Compound, System, Functional, Remark, Result
amorphous In-Zn oxide (In:Zn = 2:1), "Zn atom (bonded to 4 O; 3.89 Å from the defect) at interstitial H (charge -1; as H on metal; nearest metals In at 1.8 Å, In at 1.8 Å, In at 3.2 Å, In at 3.5 Å and In at 3.6 Å)", LAK on r²SCAN geometries, such values missed their lab check; a learned potential made the glass; usually not the lowest form at this charge; includes a lasting rearrangement of the glass, ⁶⁷Zn NQCC (C_Q) -24.4 MHz
amorphous In-Zn-O with In:Zn = 1:1, "Zn atom (bonded to 4 O at 1.92 to 2.03 Å) (the 3rd highest in coupling of 3 such), defect-free quenched configuration #7", HSE06 on r²SCAN geometries, such values missed their lab check; a learned potential made the glass, ⁶⁷Zn NQCC (C_Q) -22.1 MHz
amorphous In-Zn oxide (In:Zn = 1:2), "Zn atom (bonded to 4 O; 2.61 Å from the defect) at interstitial H (charge +1; as a hydroxyl; nearest metals Zn at 2.4 Å, Zn at 2.5 Å, Zn at 2.6 Å, In at 2.7 Å and Zn at 3.0 Å)", LAK on r²SCAN geometries, such values missed their lab check; a learned potential made the glass, ⁶⁷Zn NQCC (C_Q) 23.8 MHz
amorphous Ga-Zn oxide (Ga:Zn = 1:2), "Zn atom (bonded to 3 O; to 4 O without the defect; 1.54 Å from the defect) at an O vacancy (charge 0; the missing O was bonded to 2 Ga and 2 Zn; nearest metals Ga at 1.5 Å, Zn at 1.5 Å, Ga at 1.9 Å, Zn at 2.9 Å and Ga at 3.5 Å)", LAK on r²SCAN geometries, such values missed their lab check; a learned potential made the glass, ⁶⁷Zn NQCC (C_Q) -11.3 MHz
a-In–Ga–Zn–O with cation ratio In:Ga:Zn = 3:1:2, "Zn atom (bonded to 4 O; 3.62 Å from the defect) at interstitial H (charge -1; as H on metal; nearest metals Ga at 1.7 Å, In at 1.9 Å, In at 2.3 Å, Zn at 3.2 Å and Ga at 3.5 Å)", LAK on r²SCAN geometries, such values missed their lab check; a learned potential made the glass; usually not the lowest form at this charge, ⁶⁷Zn NQCC (C_Q) -15.0 MHz
InGaZnO4 in the amorphous state, "Zn atom (bonded to 4 O; 3.88 Å from the defect) at an O vacancy holding one H (charge -1; as H on metal; the missing O was bonded to 1 Ga and 3 Zn; nearest metals Zn at 1.6 Å, Zn at 1.8 Å, Ga at 1.9 Å, Zn at 2.0 Å and In at 3.4 Å)", LAK on r²SCAN geometries, "such values missed their lab check; a learned potential made the glass; metals trap two of the electrons, and in HSE06 such forms are almost never as stable as charge +1", ⁶⁷Zn NQCC (C_Q) 15.6 MHz
amorphous Ga-Zn oxide (Ga:Zn = 1:5), "Zn atom (bonded to 4 O; 3.06 Å from the defect) at interstitial H (charge +1; as a hydroxyl; nearest metals Zn at 2.3 Å, Zn at 2.3 Å, Zn at 2.5 Å, Zn at 2.6 Å and Zn at 2.6 Å)", r2SCAN meta-GGA, such values missed their lab check; a learned potential made the glass, ⁶⁷Zn NQCC (C_Q) 15.8 MHz; asymmetry ηQ of the quadrupole coupling tensor 0.84
amorphous Ga-Zn-O with Ga:Zn = 1:1, "Zn atom (bonded to 3 O; to 4 O without the defect; 1.89 Å from the defect) at an O vacancy (charge 0; the missing O was bonded to 1 Ga and 3 Zn; nearest metals Zn at 1.6 Å, Zn at 1.6 Å, Zn at 1.9 Å, Ga at 2.2 Å and Ga at 3.2 Å)", HSE06 on r²SCAN geometries, such values missed their lab check; a learned potential made the glass, ⁶⁷Zn NQCC (C_Q) 7.1 MHz